DFT results

r2SCAN predicts that rhombohedral Sr3TeO6 (R-3) (remark: without LO-TO splitting) has a highest Γ-point phonon frequency of 721 1/cm.
r2SCAN predicts that trigonal Hf4Cs8SbF21 (P3m1) (remark: without LO-TO splitting) has a highest Γ-point phonon frequency of 576 1/cm.
r2SCAN+rVV10 predicts that orthorhombic SbSeBr (Pnma) (remark: without LO-TO splitting) has a highest Γ-point phonon frequency of 222 1/cm.
r2SCAN+rVV10 predicts that monoclinic MoK2O3Se (C2/m) (remark: without LO-TO splitting) has a highest Γ-point phonon frequency of 903 1/cm.
r2SCAN+rVV10 gives BaAgBr3 (Cmcm) (remark: without LO-TO splitting) a highest Γ-point phonon frequency of 169 1/cm.
r2SCAN+rVV10 predicts that monoclinic LiAsTe2 (Cc) (remark: without LO-TO splitting) has a highest Γ-point phonon frequency of 231 1/cm.
r2SCAN gives hexagonal CsV3O12SeTe (P63) (remark: without LO-TO splitting) a highest Γ-point phonon frequency of 969 1/cm.
r2SCAN+rVV10 gives Cs2K7O3I3 (P4/mmm) (remark: without LO-TO splitting) a highest Γ-point phonon frequency of 320 1/cm.
PBEsol gives tetragonal AcOBr (P4/nmm) (remark: without LO-TO splitting) a highest Γ-point phonon frequency of 425 1/cm.
HSE06 predicts that trigonal RbTaAs2O8 (P-3m1) (remark: without LO-TO splitting) has a highest Γ-point phonon frequency of 1089 1/cm.
r2SCAN predicts that In2(CN2)3 (C2/m) (remark: without LO-TO splitting) has a highest Γ-point phonon frequency of 2106 1/cm.
r2SCAN+rVV10 gives NaN3 (R-3m) (remark: without LO-TO splitting) a highest Γ-point phonon frequency of 2200 1/cm.
r2SCAN predicts that orthorhombic KSCN (Ima2) (remark: without LO-TO splitting) has a highest Γ-point phonon frequency of 2100 1/cm.
r2SCAN gives rhombohedral Mo2WTe2O15 (R3c) (remark: without LO-TO splitting) a highest Γ-point phonon frequency of 1004 1/cm.
r2SCAN gives MgBe2N2 (P-3m1) (remark: without LO-TO splitting) a highest Γ-point phonon frequency of 812 1/cm.
HSE06+D3 gives orthorhombic Ta3O7F (Cmm2) (remark: without LO-TO splitting) a highest Γ-point phonon frequency of 918 1/cm.
PBEsol gives trigonal HgI2O6 (P3) (remark: without LO-TO splitting) a highest Γ-point phonon frequency of 748 1/cm.
r2SCAN gives monoclinic SmSbO4 (P21/c) (remark: without LO-TO splitting) a highest Γ-point phonon frequency of 767 1/cm.
r2SCAN gives cubic ZrMgCl6 (Fm-3m) (remark: without LO-TO splitting) a highest Γ-point phonon frequency of 367 1/cm.
r2SCAN gives tetragonal AlPS4 (P-42c) (remark: without LO-TO splitting) a highest Γ-point phonon frequency of 595 1/cm.
r2SCAN+rVV10 predicts that NaMgCl3 (R3c) (remark: without LO-TO splitting) has a highest Γ-point phonon frequency of 288 1/cm.
r2SCAN+rVV10 gives monoclinic AgY2NaSe4 (P2/m) (remark: without LO-TO splitting) a highest Γ-point phonon frequency of 221 1/cm.
r2SCAN+rVV10 predicts that orthorhombic PtNa2S2 (Immm) (remark: without LO-TO splitting) has a highest Γ-point phonon frequency of 361 1/cm.
HSE06 predicts that K2(ClF4)(HF2) (P4/mbm) (remark: without LO-TO splitting) has a highest Γ-point phonon frequency of 1371 1/cm.